First-principles data

formula & space group & functional & computed band gap [eV] \\
\hline
Cd4Te3S & P-43m & PBE0@PBE & 1.93 \\